Computed values

Gd–Sc co-doped polar o-phase Hf0.5Zr0.5O2 (Pca2_1) with Gd on 6.25% and Sc on 6.25% of cation sites, compensated by vacancies on 3.12% of O sites, unstressed, one Hf14Zr14Gd2Sc2O62 special quasi-random structure, single-domain, long axis labelled 1, positive 3 along the polarization relative to the fluorite parent phase by GGA-PBEsol (remark: not checked against measurements; the polar phase is strongly distorted) -> elastic constant C44 63 GPa, elastic constant C55 51 GPa, elastic constant C66 84 GPa
ZrO2:Ba (Pca2₁, 3.12% cation-site substitution, 1.56% of O sites vacant for charge balance), (001)-oriented film, ε = +2% (biaxial), one Zr31BaO63 special quasirandom structure, monodomain, x1 along the long cell axis, x3 along P referenced to fluorite by r2SCAN+rVV10 (remark: not checked against measurements) -> elastic constant C44 78 GPa, elastic constant C55 63 GPa, elastic constant C66 90 GPa
HfO2:Al (Pca2₁, 6.25% cation-site substitution, 1.56% of O sites vacant for charge balance), (111)-oriented film, ε = -2% (biaxial), one Hf30Al2O63 special quasirandom structure, monodomain, x1 along the long cell axis, x3 along P referenced to fluorite by r²SCAN (remark: not checked against measurements; the polar phase is strongly distorted) -> elastic constant C44 52 GPa, elastic constant C55 56 GPa, elastic constant C66 63 GPa
Hf0.5Zr0.5O2:Mn (Pca2₁, 9.38% cation-site substitution, 4.69% of O sites vacant for charge balance), unstressed, one Zr15Hf14Mn3O61 special quasi-random structure, single-domain, long axis labelled 1, positive 3 along the polarization relative to the fluorite parent phase by DFT-LDA (remark: not checked against measurements; the gap is narrow, which makes responses unsure) -> elastic constant C44 64 GPa, elastic constant C55 63 GPa, elastic constant C66 91 GPa
HfO2:Ba (Pca2₁, 9.38% cation-site substitution, 4.69% of O sites vacant for charge balance), unstressed, one Hf29Ba3O61 special quasi-random structure, single-domain, long axis labelled 1, positive 3 along the polarization relative to the fluorite parent phase by DFT-LDA (remark: not checked against measurements; a more distorted form of the stress-free polar phase is lower) -> elastic constant C44 81 GPa, elastic constant C55 79 GPa, elastic constant C66 105 GPa
polar orthorhombic (Pca21) ZrO2 with Sc on 6.25% of the cation sites and compensating vacancies on 1.56% of the O sites, (111) film at -1% biaxial strain, one quasi-random Zr30Sc2O63 cell, single domain, axis 1 the long one and 3 along the polarization as counted from fluorite by DFT-LDA (remark: not checked against measurements) -> elastic constant C44 81 GPa, elastic constant C55 90 GPa, elastic constant C66 123 GPa
orthorhombic Pca2₁ ZrO2, film orientation (001), biaxial strain +1%, domain state: single, tensor axes: 1 = long axis, 3 = P direction from the fluorite reference by r2SCAN+rVV10 (remark: not checked against measurements) -> elastic constant C44 86 GPa, elastic constant C55 83 GPa, elastic constant C66 116 GPa
Gd–Ti co-doped polar o-phase ZrO2 (Pca2_1) with Gd on 6.25% and Ti on 3.12% of cation sites, compensated by vacancies on 1.56% of O sites, unstressed, one Zr29Gd2TiO63 special quasi-random structure, single-domain, long axis labelled 1, positive 3 along the polarization relative to the fluorite parent phase by r²SCAN (remark: not checked against measurements) -> elastic constant C44 75 GPa, elastic constant C55 58 GPa, elastic constant C66 104 GPa